Compound	Symmetry	System	Method	Remark	Surface energy γ [J m-2]
aluminum oxyfluoride (AlOF)	Pnma	(210) surface plane	r2SCAN	-	1.19
LiAl₅Sb₄Te₂	C2	(101) surface plane	r2SCAN+rVV10	-	0.64
Ba₂₄HgHf₅O₃₆	P1̄	(12̄0) surface plane	r2SCAN	-	0.66
La₄GeN₂	Cmcm	(111) surface plane	r2SCAN	-	0.69
HoGaO₃	Pnma	(120) surface plane	r2SCAN	-	1.60
Ag4Cd2Al3	Amm2	(001) surface	r2SCAN	-	0.72
TaSbO₅	P2₁/c	(010) surface plane	r2SCAN	-	1.26
TaNbB2	Amm2	(001) surface	r2SCAN	-	3.79
Li₃Ti₃V₅Co₈Si₈	Pmm2	(010) surface plane, NSP calculation	r2SCAN	-	2.47
diyttrium carbide (Y₂C)	R3̄m	(101̄7) surface plane	PBEsol	-	1.05
Lu5Si3C	P63/mcm	(21-31) surface	r2SCAN	perhaps lowered by a distortion	1.39
Sc2ZrTaOs4	P4/mmm	(112) surface	r2SCAN	-	2.77
KGaSe2	I4/mcm	(211) surface	r2SCAN+rVV10	-	0.41
BiCo2SbS2	P21	(001) surface, no spin	r2SCAN+rVV10	-	1.02
LiCaMgSiN₃	C2/m	(110) surface plane	r2SCAN	-	1.41
Ti16N17	I4/m	(530) surface	r2SCAN+rVV10	-	1.79